First-principles data

HSE06 + SOC gives the Ge0.96875Sn0.03125–ZnSe heterointerface, coherently strained to (110)-oriented Ge a band offset VBM(first layer) − VBM(second layer) of 1.630 eV, a calculated band gap Eg of the first layer of 0.579 eV and a calculated band gap Eg of the second layer of 2.319 eV.
a dielectric-dependent hybrid + SOC gives the SrGeO3–K0.5Na0.5Ta0.25Nb0.75O3 heterointerface, coherently strained to (001)-oriented SrTiO3 a band offset VBM(first layer) − VBM(second layer) of 0.202 eV, a calculated band gap Eg of the first layer of 2.206 eV and a calculated band gap Eg of the second layer of 3.276 eV.
HSE06 + SOC predicts that Cd0.875Mg0.125Se/InAs on InAs(110) has a band offset VBM(first layer) − VBM(second layer) of -0.888 eV, a calculated band gap Eg of the first layer of 1.615 eV and a calculated band gap Eg of the second layer of 0.300 eV.
a dielectric-dependent hybrid + SOC predicts that β-Al1.5In0.5O3/β-Al0.75Ga1.25O3 on β-Ga2O3(010) (remark: this method failed a lab check: barrier for holes) has a band offset VBM(first layer) − VBM(second layer) of -0.255 eV.
a dielectric-dependent hybrid + SOC predicts that the LaScO3–LaSc0.25In0.75O3 heterointerface, coherently strained to (001)-oriented NdScO3 has a band offset VBM(first layer) − VBM(second layer) of -0.207 eV, a calculated band gap Eg of the first layer of 6.184 eV and a calculated band gap Eg of the second layer of 5.517 eV.
HSE06 + SOC gives the Cd0.25Zn0.75O–Cd0.0625Zn0.9375O heterointerface, coherently strained to (0001)-oriented In0.3125Ga0.6875N (remark: this method failed a lab check: barrier for holes) a band offset VBM(first layer) − VBM(second layer) of 0.047 eV.
a dielectric-dependent hybrid + SOC predicts that SrTiO3/KTa0.5Nb0.5O3 on SrTiO3(001) has a band offset VBM(first layer) − VBM(second layer) of 0.387 eV, a calculated band gap Eg of the first layer of 3.447 eV and a calculated band gap Eg of the second layer of 3.378 eV.
a dielectric-dependent hybrid + SOC gives the β-AlGaO3–β-AlIn0.25Ga0.75O3 heterointerface, coherently strained to (001)-oriented β-AlIn0.25Ga0.75O3 (remark: this method failed a lab check: barrier for holes) a band offset VBM(first layer) − VBM(second layer) of 0.041 eV.
a dielectric-dependent hybrid + SOC gives BaSnO3/LaYO3 on BaSnO3(001) a band offset VBM(first layer) − VBM(second layer) of -0.557 eV, a calculated band gap Eg of the first layer of 3.031 eV and a calculated band gap Eg of the second layer of 6.851 eV.
HSE06 + SOC predicts that the In0.0625Al0.9375N–Al0.75Ga0.25N heterointerface, coherently strained to (0001)-oriented In0.0625Al0.9375N (remark: this method failed a lab check: barrier for holes) has a band offset VBM(first layer) − VBM(second layer) of -0.053 eV.
HSE06 + SOC predicts that AlN/Al0.1875Ga0.8125N on GaN(0001) (remark: this method failed a lab check: barrier for holes) has a band offset VBM(first layer) − VBM(second layer) of -0.360 eV.
a dielectric-dependent hybrid + SOC predicts that the PbHf0.75Ge0.25O3–BaTiO3 heterointerface, coherently strained to (001)-oriented KTa0.75Nb0.25O3 has a band offset VBM(first layer) − VBM(second layer) of 0.482 eV, a calculated band gap Eg of the first layer of 3.153 eV and a calculated band gap Eg of the second layer of 3.196 eV.
HSE06 + SOC predicts that the Al0.4375Ga0.5625N–Al0.875Ga0.125N heterointerface, coherently strained to (0001)-oriented GaN (remark: this method failed a lab check: barrier for holes) has a band offset VBM(first layer) − VBM(second layer) of 0.190 eV.
a dielectric-dependent hybrid + SOC predicts that the La0.5Y0.5GaO3–PbTiO3 heterointerface, coherently strained to (001)-oriented SrTiO3 has a band offset VBM(first layer) − VBM(second layer) of -1.359 eV, a calculated band gap Eg of the first layer of 5.928 eV and a calculated band gap Eg of the second layer of 2.410 eV.
HSE06 + SOC predicts that the MgS0.8125Se0.1875–Ge heterointerface, coherently strained to (110)-oriented Ge has a band offset VBM(first layer) − VBM(second layer) of -2.956 eV, a calculated band gap Eg of the first layer of 4.116 eV and a calculated band gap Eg of the second layer of 0.716 eV.
a dielectric-dependent hybrid + SOC predicts that the β-Al0.25In0.25Ga1.5O3–β-Al0.25Ga1.75O3 heterointerface, coherently strained to (010)-oriented β-Ga2O3 (remark: this method failed a lab check: barrier for holes) has a band offset VBM(first layer) − VBM(second layer) of -0.010 eV.
a dielectric-dependent hybrid + SOC gives the CaHf0.5Sn0.5O3–La0.5Y0.5Al0.25Sc0.75O3 heterointerface, coherently strained to (001)-oriented CaHf0.5Sn0.5O3 a band offset VBM(first layer) − VBM(second layer) of -0.710 eV, a calculated band gap Eg of the first layer of 6.857 eV and a calculated band gap Eg of the second layer of 6.396 eV.
HSE06 + SOC predicts that Al0.5625Ga0.4375N/Al0.125Ga0.875N on GaN(0001) (remark: this method failed a lab check: barrier for holes) has a band offset VBM(first layer) − VBM(second layer) of -0.233 eV.
a dielectric-dependent hybrid + SOC gives the SrSn0.5Ti0.5O3–Sr0.5Pb0.5ZrO3 heterointerface, coherently strained to (001)-oriented PrScO3 a band offset VBM(first layer) − VBM(second layer) of -1.153 eV, a calculated band gap Eg of the first layer of 5.014 eV and a calculated band gap Eg of the second layer of 4.132 eV.
a dielectric-dependent hybrid + SOC predicts that the KTa0.25Nb0.75O3–LaGaO3 heterointerface, coherently strained to (001)-oriented SrTiO3 has a band offset VBM(first layer) − VBM(second layer) of 0.048 eV, a calculated band gap Eg of the first layer of 3.118 eV and a calculated band gap Eg of the second layer of 5.777 eV.
a dielectric-dependent hybrid + SOC predicts that BiGa0.75Lu0.25O3/NaTa0.75Sb0.25O3 on BiGa0.75Lu0.25O3(001) has a band offset VBM(first layer) − VBM(second layer) of 1.068 eV, a calculated band gap Eg of the first layer of 3.264 eV and a calculated band gap Eg of the second layer of 4.454 eV.
HSE06 + SOC predicts that the GaN–Al0.4375Ga0.5625N heterointerface, coherently strained to (0001)-oriented GaN (remark: this method failed a lab check: barrier for holes) has a band offset VBM(first layer) − VBM(second layer) of 0.290 eV.
HSE06 + SOC predicts that the Al0.8125Ga0.1875N–AlN heterointerface, coherently strained to (10−10)-oriented AlN (remark: this method failed a lab check: barrier for holes) has a band offset VBM(first layer) − VBM(second layer) of 0.174 eV.
a dielectric-dependent hybrid + SOC predicts that the PbTiO3–Ba0.5Sr0.5GeO3 heterointerface, coherently strained to (001)-oriented PbTiO3 has a band offset VBM(first layer) − VBM(second layer) of 0.867 eV, a calculated band gap Eg of the first layer of 2.467 eV and a calculated band gap Eg of the second layer of 1.227 eV.